Calculated properties

## orthorhombic SiSSe [Cmmm, #65]
M05 results
theoretical energy band gap: 3.98 eV

## Fr₂RbK₃H₆ [No. 8]
r2SCAN results
direction-averaged optical dielectric constant: 2.859
long-wavelength index of refraction (isotropic average): 1.691

## monoclinic Al$_{2}$HfN$_{2}$ [C2/m, #12]
r2SCAN+D3(BJ) results
volume: 11.3 Å3/atom

## hexagonal SrHOBr [P6$_{3}$mc, #186]
r2SCAN+D3(BJ) results
remark: without LO-TO splitting
ω$_{max}$(Γ): 3746 cm⁻¹